Computed values

According to hybrid DFT (HSE06), Ga on Si's site next to Te on Si's site in diamond cubic Si (space group Fd-3m) (charge 0, spin 1/2, about C3v symmetry, nucleus: Si with 4 Si at 2.35 to 2.36 Å, 3.65 Å from the atom with the most spin, mean of 6 alike) (remark: the cell is far too small for this state; sensitive to the k-mesh; the isotropic part lacks core polarization) has a ²⁹Si A-tensor principal component of least magnitude of -9.45 MHz, a ²⁹Si A-tensor principal component of second-largest magnitude of -10.2 MHz and a silicon-29 hyperfine interaction along the principal axis of strongest coupling of -11.2 MHz.